Simulation summary

With rev-vdW-DF2, we obtain for the reaction Rh(C2H4)2(acac)* → Rh(C2H4)(acac)* + C2H4* on Rh(111) precovered with 15.9 Zn per nm² (1.57 nm² cell, acac: acetylacetonate) a Rh-C distance in the transition state (breaking bond) of 2.90 Å, a magnitude of the transition state's imaginary frequency (rigid slab) of 90 cm-1, a net Bader charge on the adsorbate in the transition state of -0.52 e and a zero-point correction to the forward barrier of -0.10 eV.